Simulation summary

We ran r²SCAN+rVV10 on molybdenum tetrabromide in C2/m (uniaxially strained by -0.8% along [001]) and found that its net spin moment is 0.20 μ_B/atom.
When Cs4CrTe4 in I-42m is calculated with LDA, the net spin moment is 0.22 μ_B/atom.
We ran r²SCAN+SOC on barium chromate(V) in R-3m ((10-10) in-plane biaxial strain of +0.75%) and found that its net spin moment is 0.15 μ_B/atom.
When Ba4NiAgO8 in Cmmm (+2% uniaxial strain along [100]) is calculated with PBEsol, the net spin moment is 0.05 μ_B/atom.
We ran BEEF-vdW on murdochite-type Mg6MnO8 ([001] axis strained by +1%, remaining dimensions unchanged) and found that its net spin moment is 0.20 μ_B/atom.
When CrGa in I4_1/amd is calculated with PBEsol (remark: not the ground state), the net spin moment is 0.98 μ_B/atom.
We ran r²SCAN+D3(BJ) on HfVPb3S10 in P3m1 and found that its net spin moment is 0.07 μ_B/atom.
When TiCoCuZn in F-43m is calculated with PBEsol, the net spin moment is 0.05 μ_B/atom.